Computed values

DFT-HSE06 gives interstitial O in a stack of amorphous Al$_2$O$_3$ sandwiched between W(110) electrodes, with an excess of 6.2 O per nm² (3.3 Å inside the electrode from interface 1, 8.8×10¹³ per cm²) (remark: one site in one model; not checked against measurements) an E$_f$ at the electrode's E$_F$ (O$_2$ molecule reference) of 0.76 eV.

LAK gives C14 CaMg$_2$ (r2SCAN structure) an average Fermi velocity of 6.28 ×10⁵ m/s.

optB88-vdW//r2SCAN+rVV10 predicts that the reaction Mo(CO)6 → Mo(CO)5* + CO* at a full inhibitor layer of hexanethiol (bound by HexSH → C6H13S* + ½ H2; 6.1 per nm²) on bare W(110) (1.48 nm² cell) (remark: not checked against measurements; other bonds change too; the inhibitors move aside, over an unknown barrier; the top may be a constrained point on the way into the layer) has a transition-state energy relative to the separated reactants of 3.21 eV and a shift of the transition-state energy by the inhibitor, inhibited less uninhibited surface, each at its best site of 7.71 eV.

r2SCAN+rVV10 predicts that monoclinic P21/c HfO$_2$ with 12.5% cation-site La doping and 3.12% of O sites vacant for charge compensation (clamped to the polar phase's (111) plane at +2% biaxial strain, in its own lowest orientation, one quasi-random Hf28La4O62 cell) has a cell volume normalized per cation site of 34.75 Å3 and a mean biaxial stress (tension positive) of -2.1 GPa.